With RPBE//r²SCAN+rVV10, we obtain for the ligand transfer F* + SiCl4 → Cl* + SiFCl3, which hands Cl to a top Hf atom (originally bonded to 5 F and 1 O) on a-HfO2 surface, F surface density 6.7 nm⁻² (1.19 nm² cell) (remark: not checked against measurements; one patch of a glass that a learned potential made; the surface is metastable, as it has a lower form) an adsorption energy before reaction (negative if bound) of 0.38 eV, a reaction energy (from the separated reactants to the separated products) of -0.16 eV, a reaction energy (from the separated reactants to the adsorbed products, before desorption) of 0.40 eV and a desorption energy of the gaseous product of -0.56 eV.